DFT results

Formula  Symmetry  System  Functional  Remark  Result
Ca2CrN3  P-1, no. 2  (1 0 0) surface plane, 9.4 Å film  PET-OMat-S (machine-learned potential)  -  γ_surf 0.94 J/m²
Hf2S3  -  (010)-oriented slab, about 11 Å thick, with Te for the outermost S  vdW-DF3-opt2  -  workfunction 4.32 eV
BaSr3S4  Cmmm  neutral Ba-on-Sr antisite (site 2 of 2), 48-atom cell  vdW-DF3-opt1  -  calculated width of the largest electronic gap close to E_F 2.239 eV; calculated E_LUMO − E_HOMO 2.239 eV
Ti3AgCu4  Pmm2  neutral Ti vacancy (next to 8 Cu and 4 Ti), 32-atom cell, from the pure elements  r²SCAN  -  defect formation enthalpy ΔH_f 1.78 eV
Sc2IrPt3  R-3m, no. 166  -  PET-OMat-S (machine-learned potential)  -  V/N 17.5 Å3/atom
ordered Mg0.5Cd0.5I2  P2/m, no. 10  nanosheet, 2 layers  HSE06+D3  -  calculated band gap E_g 3.17 eV
ordered Ga0.625Al0.375As  R3m, no. 160  -  r2SCAN+rVV10  -  calculated width of the largest electronic gap close to E_F 1.274 eV; calculated E_LUMO − E_HOMO 1.274 eV
HfSnS3Te  Cm, no. 8  neutral Sn on the S site (Sn_S) (site 2 of 6), 24-atom cell, from the pure elements  SevenNet-0 (machine-learned potential)  doubtful: it includes the strain energy of another functional's geometry  defect formation enthalpy ΔH_f 0.68 eV